Simulation summary

Task: estimate the HSE06+rVV10 on r2SCAN+rVV10 geometries result for Y adatom on a free-standing 1T-PtSe2 monolayer containing a single top-layer Se vacancy (remark: not checked against measurements; from below, a trap on the path costs more to leave; leaving the opening costs more).
Answer: E_b(top→bottom) through the sheet, referenced to the landing site 1.66 eV and out-of-plane diffusion barrier across the sheet from the bottom side, from the landing site 0.36 eV

Task: estimate the rev-vdW-DF2 result for atomic hydrogen incorporated interstitially just below the Sc-terminated (010) facet of ScSi (axes c < a < b, 1.7 H atoms/nm², most stable site up to 2.15 Å deep).
Answer: height of H relative to the top atomic plane of the clean surface -1.85 Å, distance from the hydrogen atom to its nearest silicon neighbor 1.84 Å, distance from the hydrogen atom to its nearest scandium neighbor 1.92 Å and Bader net atomic charge Q(H) -0.65 e

Task: estimate the PBEsol + Boltzmann transport with a constant mean free path result for rhombohedral Rh3Pb2S2 (space group R-3m, rhombohedral) (r2SCAN structure) (remark: not checked against measurements).
Answer: orbital magnetoresistance with the field perpendicular to the current (three-axis average, field × mean free path = 100 T nm) 1.8 %, orbital magnetoresistance with the field perpendicular to the current (three-axis average, field × mean free path = 1000 T nm) 44 %, three-axis-averaged longitudinal orbital magnetoresistance at Bλ = 100 T·nm 1.3 % and three-axis-averaged longitudinal orbital magnetoresistance at Bλ = 1000 T·nm 29 %

Task: estimate the HSE06 hybrid DFT result for F_S defect in a free-standing 1T-PtS2 monolayer (remark: such sites, shapes and spins missed their lab check).
Answer: d(F–Pt) to the nearest neighbour at q = -1 2.02 Å and Bader partial charge on the F atom, cell charge -1 -0.68 e